Simulation summary

Q: What does rev-vdW-DF2 give for Al(N(CH3)2)3 adsorbed on Al/Ni-terminated NiAl(110) precovered with 1.2 iPr-amd per nm² (1.64 nm² cell, iPr-amd: N,N'-diisopropylacetamidinate)?
A: The shortest bond from adsorbate Al to surface Ni is 2.45 Å, the shortest bond from adsorbate Al to surface Al is 2.84 Å, the shortest bond from adsorbate N to surface Al is 2.04 Å, the longest Al-N bond length within the adsorbate is 1.98 Å and the longest C-N bond length within the adsorbate is 1.48 Å.